First-principles data

- tetragonal CaLi2Si2 (#139): r2SCAN highest vibration at Γ, without the longitudinal shift 479 cm⁻¹, lowest optical vibration 164 cm⁻¹, root-mean-square frequency of the vibrations 269 cm⁻¹
- tetragonal Ir2SrAs2 (#139): r2SCAN highest vibration at Γ, without the longitudinal shift 267 cm⁻¹, lowest optical vibration 85 cm⁻¹, frequency of Sr in step with its own copies 86 cm⁻¹
- cubic FeGd2H6 (#225): r2SCAN highest vibration at Γ, without the longitudinal shift 1421 cm⁻¹, lowest optical vibration 135 cm⁻¹, frequency of H in step with its own copies 1023 cm⁻¹
- CsPO2S (P-1): r²SCAN+rVV10 highest vibration at Γ, without the longitudinal shift 1217 cm⁻¹, scattering efficiency of the strongest Raman line between 120 and 400 cm⁻¹ 24.5 10⁻⁹ per cm and steradian, scattering efficiency of all the Raman lines between 120 and 400 cm⁻¹, longitudinal ones aside 156.9 10⁻⁹ per cm and steradian, share of the strongest Raman line between 120 and 400 cm⁻¹ in the spectrum's area 6 %
- trigonal HfBaCl6 (#163): r²SCAN+rVV10 highest vibration at Γ, without the longitudinal shift 338 cm⁻¹, scattering efficiency of the strongest Raman line between 120 and 400 cm⁻¹ 66.7 10⁻⁹ per cm and steradian, scattering efficiency of all the Raman lines between 120 and 400 cm⁻¹, longitudinal ones aside 229.8 10⁻⁹ per cm and steradian, share of the strongest Raman line between 120 and 400 cm⁻¹ in the spectrum's area 22 %
- CsTlThCl6 (F-43m): r²SCAN+rVV10 highest vibration at Γ, without the longitudinal shift 316 cm⁻¹
- tetragonal NiLaBN (#129): r2SCAN highest vibration at Γ, without the longitudinal shift 988 cm⁻¹, lowest optical vibration 119 cm⁻¹, root-mean-square frequency of the vibrations 393 cm⁻¹
- cubic OsCa2LiH6 (#225): r2SCAN highest vibration at Γ, without the longitudinal shift 1825 cm⁻¹, lowest optical vibration 142 cm⁻¹, frequency of H in step with its own copies 1086 cm⁻¹
- tetragonal Cu2KSe2 (#139): r²SCAN+rVV10 highest vibration at Γ, without the longitudinal shift 198 cm⁻¹, lowest optical vibration 85 cm⁻¹, frequency of K in step with its own copies 102 cm⁻¹
- Na2SiO3 (Cmc21): r2SCAN highest vibration at Γ, without the longitudinal shift 1022 cm⁻¹, frequency of the strongest Raman line above 50 cm⁻¹ 970 cm⁻¹, scattering efficiency of the strongest Raman line above 50 cm⁻¹ 18.8 10⁻⁹ per cm and steradian, scattering efficiency of all the Raman lines above 50 cm⁻¹, longitudinal ones aside 47.8 10⁻⁹ per cm and steradian, share of the strongest Raman line in the area of all above 50 cm⁻¹, longitudinal ones aside 39 %
- orthorhombic AlBr2F (#71): r²SCAN+rVV10 highest vibration at Γ, without the longitudinal shift 544 cm⁻¹, strongest Raman line between 120 and 400 cm⁻¹ 192 cm⁻¹, scattering efficiency of the strongest Raman line between 120 and 400 cm⁻¹ 224.5 10⁻⁹ per cm and steradian, scattering efficiency of all the Raman lines between 120 and 400 cm⁻¹, longitudinal ones aside 224.5 10⁻⁹ per cm and steradian, share of the strongest Raman line between 120 and 400 cm⁻¹ in the spectrum's area 73 %
- tetragonal KAlC2N4 (#140): r2SCAN highest vibration at Γ, without the longitudinal shift 2171 cm⁻¹, strongest Raman line between 120 and 400 cm⁻¹ 179 cm⁻¹, scattering efficiency of the strongest Raman line between 120 and 400 cm⁻¹ 158.0 10⁻⁹ per cm and steradian, scattering efficiency of all the Raman lines between 120 and 400 cm⁻¹, longitudinal ones aside 222.2 10⁻⁹ per cm and steradian, share of the strongest Raman line between 120 and 400 cm⁻¹ in the spectrum's area 39 %